Task: estimate the MACE-MPA-0 (machine-learned potential) result for Cs₂LaRuO₆ (space group Fm3̄m, cubic).
Answer: polycrystalline longitudinal sound velocity 4.814 km/s, transverse sound velocity v$_t$ of the polycrystalline aggregate 2.476 km/s and θ$_D$ from elastic constants 323.1 K

Task: estimate the MACE-MPA-0+D3(BJ) (machine-learned potential) result for CuAg3Zn2Si2S8 (space group P1) (-1% uniaxial strain along [010]).
Answer: cell volume per atom 19.8 Å3/atom

Q: What does r²SCAN give for EuCu$_2$Al$_3$ intermetallic (space group P6/mmm)?
A: The total magnetic moment per atom is 1.14 μB per atom.

Task: estimate the SevenNet-0 (machine-learned potential) result for LaGdO$_3$ (lanthanum gadolinium oxide) (space group P2/c).
Answer: lowest zone-center optical phonon frequency (negative if imaginary) 49.67 cm-1